Computed values

crystal & symmetry & observed & functional & remark & result \\
\hline
AlZnIr2 & P4/mmm & - & PET-OMat-S (machine-learned potential) & - & Hill-averaged shear modulus G_H 103.3 GPa; Hill Young's modulus E_H 266.4 GPa; elastic modulus C11 335.1 GPa; elastic modulus C12 151.4 GPa; elastic modulus C13 154.6 GPa; elastic modulus C33 308.4 GPa \\
ordered Ga0.75Al0.25Sb0.25As0.75 & P3m1 & - & SevenNet-l3i5 (machine-learned potential) & - & Hill-averaged shear modulus G_H 25.83 GPa; Hill Young's modulus E_H 66.83 GPa; elastic modulus C11 90.86 GPa; elastic modulus C12 38.54 GPa; elastic modulus C13 32.46 GPa; elastic modulus C33 96.85 GPa \\
PbK2Se2 & P-3m1 & - & PET-OMAD-S (machine-learned potential) & - & Hill-averaged shear modulus G_H 9.54 GPa; Hill Young's modulus E_H 25.34 GPa; elastic modulus C11 42.76 GPa; elastic modulus C12 20.23 GPa; elastic modulus C13 21.35 GPa; elastic modulus C33 23.28 GPa \\
Sn2Zr3S5Se5 & P3m1 & - & rVV10 & - & Hill-averaged shear modulus G_H 20.79 GPa; Hill Young's modulus E_H 52.33 GPa; elastic modulus C11 112.4 GPa; elastic modulus C12 27.94 GPa; elastic modulus C13 12.82 GPa \\
W5TiTa4 & P4/mmm & - & PET-OMAD-S (machine-learned potential) & - & Hill-averaged shear modulus G_H 50.15 GPa; Hill Young's modulus E_H 139.8 GPa; elastic modulus C11 287.7 GPa; elastic modulus C12 186.0 GPa; elastic modulus C13 188.2 GPa; elastic modulus C33 285.3 GPa \\
Be2Sn2P3Sb & C2 & - & DFT-PBEsol & - & Hill-averaged shear modulus G_H 44.80 GPa; Hill Young's modulus E_H 110.8 GPa; VRH Poisson's ratio 0.237; longitudinal sound velocity v_l (polycrystalline) 5.324 km s⁻¹; v_t (polycrystal) 3.127 km s⁻¹ \\
Hg2Cd3 & C2/m & - & MACE-MPA-0 (machine-learned potential) & doubtful: it relaxed to a cell whose proportions differ from the given one's by over 8% & Hill-averaged shear modulus G_H 4.00 GPa; Hill Young's modulus E_H 11.51 GPa; VRH Poisson's ratio 0.439; longitudinal sound velocity v_l (polycrystalline) 1.893 km s⁻¹; v_t (polycrystal) 0.625 km s⁻¹; Θ_D (elastic) 73.46 K \\
CaBa2B2Te2Se4 & P-1 & - & SevenNet-0+D3(BJ) (machine-learned potential) & - & Hill-averaged shear modulus G_H 10.96 GPa; Hill Young's modulus E_H 29.17 GPa; VRH Poisson's ratio 0.330; longitudinal sound velocity v_l (polycrystalline) 3.010 km s⁻¹; v_t (polycrystal) 1.516 km s⁻¹; Θ_D (elastic) 165.3 K \\
WSrCd2O6 & C2/m & - & PET-OMAD-S+D3(BJ) (machine-learned potential) & - & Hill-averaged shear modulus G_H 52.97 GPa; Hill Young's modulus E_H 139.5 GPa; VRH Poisson's ratio 0.317; longitudinal sound velocity v_l (polycrystalline) 5.192 km s⁻¹; v_t (polycrystal) 2.689 km s⁻¹; Θ_D (elastic) 377.1 K \\
LaPtCuGa & R3m & - & MACE-MPA-0 (machine-learned potential) & - & Hill-averaged shear modulus G_H 25.51 GPa; Hill Young's modulus E_H 67.95 GPa; elastic modulus C11 115.4 GPa; elastic modulus C12 52.88 GPa; elastic modulus C13 48.21 GPa; elastic modulus C33 85.51 GPa \\
GeSb4Se7 & P-3m1 & - & rVV10 & - & Hill-averaged shear modulus G_H 25.28 GPa; Hill Young's modulus E_H 63.08 GPa; elastic modulus C11 89.62 GPa; elastic modulus C12 24.76 GPa; elastic modulus C13 26.45 GPa; elastic modulus C33 51.99 GPa \\
indium nitride (InN) & - & Debye temperature = 660 K (calorimetric, fit over narrow temperature range, heat capacity Debye fit) & PET-OMAD-S (machine-learned potential) & - & Hill-averaged shear modulus G_H 48.52 GPa; Hill Young's modulus E_H 129.3 GPa; VRH Poisson's ratio 0.333; longitudinal sound velocity v_l (polycrystalline) 5.305 km s⁻¹; v_t (polycrystal) 2.654 km s⁻¹; Θ_D (elastic) 355.3 K \\
CuAu-ordered CuInS2 & P-4m2 & - & PET-OMAD-S (machine-learned potential) & - & Hill-averaged shear modulus G_H 23.48 GPa; Hill Young's modulus E_H 63.62 GPa; elastic modulus C11 118.3 GPa; elastic modulus C12 39.96 GPa; elastic modulus C13 62.59 GPa; elastic modulus C33 89.72 GPa \\
HgMgLiSb & F-43m & - & WC & - & Hill-averaged shear modulus G_H 23.58 GPa; Hill Young's modulus E_H 60.81 GPa; elastic modulus C11 103.3 GPa; elastic modulus C12 20.48 GPa; elastic modulus C44 15.88 GPa \\
SnMgPAs & I212121 & - & PET-MAD-S 1.6 (machine-learned potential) & - & Hill-averaged shear modulus G_H 23.75 GPa; Hill Young's modulus E_H 62.23 GPa; VRH Poisson's ratio 0.310; longitudinal sound velocity v_l (polycrystalline) 4.702 km s⁻¹; v_t (polycrystal) 2.466 km s⁻¹; Θ_D (elastic) 275.6 K \\
La3SnO & Pm-3m & - & SevenNet-0 (machine-learned potential) & - & Hill-averaged shear modulus G_H 14.31 GPa; Hill Young's modulus E_H 40.05 GPa; elastic modulus C11 95.77 GPa; elastic modulus C12 52.11 GPa; elastic modulus C44 10.71 GPa; VRH Poisson's ratio 0.400 \\
Ga4Se5S & Cm & - & DFT-PBEsol & - & Hill-averaged shear modulus G_H 13.96 GPa; Hill Young's modulus E_H 34.59 GPa; largest normal-mode wavenumber at the simulation cell's Brillouin-zone center 336.8 cm^-1; Ga2S3–Ga2Se3 mixing energy (Cm endmembers as reference) 5.097 meV/atom; VRH Poisson's ratio 0.239; longitudinal sound velocity v_l (polycrystalline) 3.025 km s⁻¹ \\
Cu7Ge & Fm-3m & - & PET-OMAD-S (machine-learned potential) & - & Hill-averaged shear modulus G_H 43.44 GPa; Hill Young's modulus E_H 118.1 GPa; elastic modulus C11 167.3 GPa; elastic modulus C12 126.1 GPa; elastic modulus C44 71.19 GPa; VRH Poisson's ratio 0.359 \\
ZrPt6Al & P4/mmm & - & MACE-MPA-0 (machine-learned potential) & - & Hill-averaged shear modulus G_H 87.19 GPa; Hill Young's modulus E_H 232.8 GPa; elastic modulus C11 321.3 GPa; elastic modulus C12 193.6 GPa; elastic modulus C13 192.2 GPa; elastic modulus C33 319.4 GPa \\
Ag4Li2InGa & P4/mmm & - & PET-OMat-S (machine-learned potential) & - & Hill-averaged shear modulus G_H 24.55 GPa; Hill Young's modulus E_H 64.93 GPa; VRH Poisson's ratio 0.323; longitudinal sound velocity v_l (polycrystalline) 3.523 km s⁻¹; v_t (polycrystal) 1.804 km s⁻¹; Θ_D (elastic) 232.5 K \\
ordered GaP0.4Sb0.6 & Imm2 & - & PET-MAD-S 1.6 (machine-learned potential) & - & Hill-averaged shear modulus G_H 37.03 GPa; Hill Young's modulus E_H 91.65 GPa; VRH Poisson's ratio 0.238; Vickers hardness predicted by an empirical model 5.591 GPa; longitudinal sound velocity v_l (polycrystalline) 4.577 km s⁻¹; v_t (polycrystal) 2.685 km s⁻¹ \\
ordered Cs1.5Li1.5As & R-3m & - & DFT-PBEsol & - & Hill-averaged shear modulus G_H 5.49 GPa; Hill Young's modulus E_H 14.73 GPa; elastic modulus C11 25.62 GPa; elastic modulus C12 9.15 GPa; elastic modulus C13 11.30 GPa \\
ordered Hf0.25Ti0.25Zr0.5S1.5Se0.5 & Cm & - & MACE-MPA-0+D3(BJ) (machine-learned potential) & - & Hill-averaged shear modulus G_H 24.25 GPa; Hill Young's modulus E_H 60.50 GPa; largest normal-mode wavenumber at the simulation cell's Brillouin-zone center 324.4 cm^-1; VRH Poisson's ratio 0.247 \\
HfTi4C4 & I4/m & - & GFN1-xTB (tight binding) & - & Hill-averaged shear modulus G_H 96.03 GPa; Hill Young's modulus E_H 247.8 GPa; elastic modulus C11 315.9 GPa; elastic modulus C12 111.5 GPa; elastic modulus C13 137.4 GPa; elastic modulus C33 382.2 GPa \\